| compound | space group | method | volume [Å³/atom] |
|---|---|---|---|
| TlErMo2O8 | P-3m1, trigonal | r2SCAN | 19 |
| Cs3Ag2HP4O14 | P-1, triclinic | r2SCAN | 17 |
| Sr2UF8 | C2/m, monoclinic | r²SCAN+U | 14 |
| Fe2Pt | I41/amd, tetragonal | r2SCAN | 13 |
| Au3Zn13 | Amm2 | r2SCAN | 15 |
| Ba28In11 | Imm2, orthorhombic | r2SCAN | 47 |
| SrCa3Au | P21/m, monoclinic | r2SCAN | 39 |
| Pb2US4Br | C2/m, monoclinic | r²SCAN+rVV10 | 26 |
| KAuSe3 | C2/c | r²SCAN+rVV10 | 28 |
| Ti6CoIr5 | Cmmm, orthorhombic | r2SCAN | 15 |
| GeIrSe4 | C2/m, monoclinic | r²SCAN+rVV10 | 22 |
| Li2MgHfSe4 | P2/m, monoclinic | r2SCAN | 21 |
| Li2BaZrF8 | I-4, tetragonal | r2SCAN | 13 |
| Ba12Sr3In | P4/mmm, tetragonal | r2SCAN | 60 |
| Mn2InO5 | Pbam, orthorhombic | r²SCAN+U | 11 |
| Ni5Zn4 | I4/mmm, tetragonal | r2SCAN | 12 |
| KGdGe2O6 | C2/c, monoclinic | r2SCAN | 15 |
| Ca2Au2Hg3 | Cmmm, orthorhombic | r2SCAN | 24 |
| Ni3Pt | Cmcm, orthorhombic | r2SCAN | 12 |
| BaPd2S3 | P41212, tetragonal | r2SCAN | 24 |
| NaPuVF6 | P-31c, trigonal | r²SCAN+U | 15 |
| Ba8NiRh2 | C2/m | r²SCAN+rVV10 | 45 |
| K2Mn(OH)6 | R-3, rhombohedral | r²SCAN+U | 10 |
| Na2CoSe2 | Ibam, orthorhombic | r2SCAN | 23 |
| Sr2PtTeO6 | C2/m, monoclinic | r2SCAN | 14 |
| NZP-type CaHf4(PO4)6 | - | r2SCAN | 14 |
| Y7Rh2Se2 | Imm2 | r2SCAN | 25 |
| Ba4GeBi4 | P42/nmc, tetragonal | r²SCAN+rVV10 | 41 |
| SrIr4Ge6 | I-42m, tetragonal | r2SCAN | 18 |
| YbPtAs | P63/mmc | r2SCAN | 20 |
| MgPd2Au5 | Pbam, orthorhombic | r2SCAN | 17 |
| Rb2K2CdAs2 | R-3m, rhombohedral | r²SCAN+rVV10 | 40 |